First-principles data

* cubic NiSiGe (space group F-43m, #216): PBEsol bulk elastic modulus 139 GPa